First-principles data

Compound	Space group	Case	Functional	Result
FeB-type titanium monosilicide	Pnma	-	DFT-PBEsol	density of states within about 0.2 eV of the Fermi energy 0.299 states/eV per atom
B2 ruthenium monosilicide	-	ε_[111] = -2.4%, uniaxial	WC	density of states within about 0.2 eV of the Fermi energy 0.104 states/eV per atom
Ta7Mo	Cmmm	-1.6% biaxial strain in the (010) plane	hybrid DFT (HSE06)	density of states within about 0.2 eV of the Fermi energy 0.953 states/eV per atom; energy difference ΔE with respect to the unstrained lattice 8.031 meV per atom; mean in-plane stress (negative in compression) -5.060 GPa
La4PAsSb2	P2/m	-	DFT-PBEsol	density of states within about 0.2 eV of the Fermi energy 0.149 states/eV per atom; VRH shear modulus G 35.97 GPa; isotropic Young's modulus in the Voigt–Reuss–Hill (VRH) scheme 91.11 GPa; νH 0.267; polycrystalline P-wave velocity 4.279 km s⁻¹; polycrystalline transverse sound velocity 2.414 km s⁻¹
MgPtSn	F-43m	-	DFT (LDA)	density of states within about 0.2 eV of the Fermi energy 0.418 states/eV per atom; mean Fermi velocity ⟨vF⟩ 9.808 10⁵ m/s; VRH shear modulus G 32.11 GPa; isotropic Young's modulus in the Voigt–Reuss–Hill (VRH) scheme 87.01 GPa; elastic constant C11 145.8 GPa; elastic constant C12 77.17 GPa
ZnSrSi	P6_3/mmc	cell parameters taken from BaZnSi	hybrid DFT (HSE06)	density of states within about 0.2 eV of the Fermi energy 0.177 states/eV per atom
Ru2BaAsP	I4mm	-	rSCAN	density of states within about 0.2 eV of the Fermi energy 0.340 states/eV per atom
TaFeF6	Fm-3m	-	HLE17	density of states within about 0.2 eV of the Fermi energy 0.753 states/eV per atom; spin polarization near EF -100 %; largest local magnetic moment (spin contribution) 3.581 Bohr magnetons